compound, space group, functional, result
CdAu2Br4, I-42m, r²SCAN+rVV10 shifted to the HSE06 gap, calculated absorption onset relative to the band gap 0.02 eV; direct absorption edge (α = 10 μm⁻¹) 3.49 eV; direct absorption coefficient at 589 nm 4.7 per μm; ideal solar cell efficiency for a 0.5 μm thick absorber with direct absorption only 28.3 %
CaCoZnP, P4/nmm, r2SCAN, phosphorus electric field gradient (V_zz) 0.02 ×10²¹ V/m²
CaLaRh4Sn2, P-6m2, r2SCAN, unscreened free-carrier plasma energy ħω_p 3.89 eV; lowest bare plasma energy over all polarisations 2.67 eV; lowest plasmon energy 12.26 eV; Q_LSP (−ε′/ε″) at 633 nm 0.26; percentage of solar radiation absorbed by an opaque slab 41 %; visible light transmittance of a 10 nm film 29 %
CsRbNpO4, I4mm, r2SCAN, net magnetization 0.00 μ_B/atom
gamma-manganese oxyhydroxide, P2_1/c, r²SCAN+U, manganese electric field gradient (V_zz) 1.90 ×10²¹ V/m²; asymmetry parameter of the electric field gradient at Mn 0.38; magnitude of the Mn quadrupole coupling constant 15.2 MHz; highest Mn NQR frequency 4.43 MHz; hydrogen electric field gradient (V_zz) 2.34 ×10²¹ V/m²; asymmetry parameter of the electric field gradient at H 0.01
C8H13N2O5P, Pc, r²SCAN+rVV10, average QTAIM atomic volume of C 8.7 Å3; average QTAIM atomic volume of H 5.1 Å3; average QTAIM atomic volume of P 3.5 Å3; average QTAIM atomic volume of O 17.3 Å3; average QTAIM atomic volume of N 11.5 Å3
NbAu2Zn3, P4/mmm, r2SCAN, first-neighbor distance r(Au–Zn) 2.75 Å; first-neighbor distance r(Nb–Zn) 2.83 Å
Ta6CoGa2, P-62m, r2SCAN, interband contribution to ε_2 at 0.5 eV 45; interband contribution to ε_2 at 0.75 eV 54; interband contribution to ε_2 at 1 eV 31; interband contribution to ε_2 at 1.25 eV 33; interband contribution to ε_2 at 1.5 eV 32; interband contribution to ε_2 at 2 eV 23
Hf3CN2, P-3m1, r2SCAN, ε_1 at 633 nm -7.7; absorptive part ε_2 of the complex permittivity for 633 nm light 1.6
WBrCl3, P-1, r²SCAN+U+rVV10, ΔE_f -0.86 eV/atom
Pd5In2Sn, I4/mmm, r2SCAN, ΔE_f -0.50 eV/atom
SrNi2P3, P2_1/c, r²SCAN with spin–orbit coupling, spin-orbit-induced spin splitting in the valence band 0.00 meV; linear spin-splitting coefficient for holes 0.00 eV Å; conduction band spin-splitting energy 0.00 meV; spin-splitting parameter α of the conduction band 0.00 eV Å